Task: estimate the r²SCAN+rVV10 result for HfCp(NMe2)3 adsorbed on TiN(111), with a full layer of O in the places of the next N (undissociated, 0.68 molecules/nm²) (remark: an idealized termination; a bond of the surface opens).
Answer: net charge of the adsorbed species by Bader partitioning 0.30 e and adsorbate-induced work function change -2.18 eV

Q: What does rev-vdW-DF2//r²SCAN+rVV10 give for the reaction [C6H15O3Si]* + Ru(PhEt)(Et-chd) → [C6H15O3Si]Ru(PhEt)* + Et-chd (Ru(PhEt)(Et-chd) = (1-ethyl-1,4-cyclohexadiene)(ethylbenzene)ruthenium) at a full inhibitor layer of trimethoxy(propyl)silane (bound by Si(nPr)(OMe)3 → SiC6H15O3* + ½ H2; 1.9 per nm²) on Ru(0001) (clean surface) (supercell area of 1.57 nm²) (remark: not checked against measurements; from a constrained structure, not a true saddle; the products lie above the transition state)?
A: The saddle-point energy relative to the isolated reactants is 1.89 eV.